Calculated properties

PBE+D3 run on rhombohedral AlInO₃ (space group R3c) finished: CBM effective mass = 0.28 mₑ
GGA-PBEsol run on TiTaCN (space group R3m), neutral N vacancy, 28-atom cell finished: D(E) averaged from about 0.4 eV below to about 0.4 eV above E_F = 0.358 states/eV per atom
GGA-PBE run on (100) tetragonal Hg₃SeTe₂ surface (space group I-4m2), 9.0 Å thick layer finished: CBM depth below vacuum = 4.4 eV
GGA-PBE run on (110) cubic Au₂LaSn surface (space group Fm-3m), 10.3 Å thick layer finished: E_vac − E_F = 3.6 eV